First-principles data

We ran r²SCAN+U on CaFe3Si4O12 (space group C2) and found that its volume is 11 Å³/atom.

We ran r²SCAN+rVV10 on interstitial C in Zn2TeSe (space group P-4m2) and found that its binding energy of one added C atom is -4.74 eV, its volume that one added C atom takes up is 13.7 Å³ and its change of the cell's net moment with one C atom added is 0.00 μB.

We ran r²SCAN+U on a (0 1 -1)-oriented surface of LiCrMo2O8 (space group P-1) and found that its ionization potential is 7.7 eV.

When La3As2Se (space group Immm) is calculated with r²SCAN+rVV10, the volume is 29 Å³/atom.

When LuCuIn (space group P-62m) is calculated with r2SCAN, the density is 9.87 g/cm³, the energy above competing phases is -40 meV/atom, the cohesive energy is 4.00 eV/atom and the states at Fermi level is 0.32 per eV per atom.

When CsTaB2O6 (space group Pmn21) is calculated with r2SCAN, the magnetic moment is 0.0 μB/atom.

We ran r2SCAN on the (111) surface of fcc La (space group Fm-3m) and found that its surface energy is 0.7 J/m2.

We ran r2SCAN on V4Ge2C (space group P-62m) and found that its density is 6.69 g/cm³, its energy above competing phases is 112 meV/atom, its cohesive energy is 5.27 eV/atom and its states at Fermi level is 0.45 per eV per atom.

When the (001) surface of Li2Zn2TeO6 (space group C2/m) is calculated with RPBE (remark: relaxed again to a volume 10% larger than its try's), the adsorption energy of H by RPBE is 0.32 eV.

We ran r2SCAN on Tb16ZnP15 (space group Im-3m) and found that its formation energy is -1.8 eV/atom.

When a (0 3 2)-oriented surface of wurtz-kesterite Li2ZnSnS4 is calculated with r2SCAN, the surface energy is 0.5 J/m2.

When a (2 1 1)-oriented surface of Mn3Co4Ge (space group Im-3m) is calculated with r2SCAN, the surface energy is 2.5 J/m2.